With PBEsol on r²SCAN+rVV10 geometries, we obtain for a freestanding (001)-oriented Hf0.5Zr0.5O2 thin film 6 cation layers thick, cut from the ferroelectric orthorhombic Pca2_1 phase (polarization parallel to c, Hf and Zr on alternate planes, 1×2 cell, 2 × (OH⁻ added at the polarization's positive face, H⁺ added at its negative face), 2 Lu substituting Hf and 1 O vacancy per 53 Å² cell, dopants in the middle layers of the film) (remark: not checked against measurements; includes a rearrangement of a face) a Lu dopant solution energy vs. bixbyite Lu2O3 taken in and monoclinic HfO2 expelled of -0.087 eV per Lu.